Calculated properties

According to B3LYP-D4/C-PCM, the third transition state in the aqueous cleavage of the Ge-O bond of Ge(OH)3-OGe(OH)3 (a cluster model of GeO2) by F⁻ (4 further explicit waters, etchant at 1 mol/L, associative path; at this point: Ge-O breaks and H transfer) has a Ge-O distance (bond to the leaving group) of 2.576 Å and a magnitude of the imaginary frequency of 702 cm-1.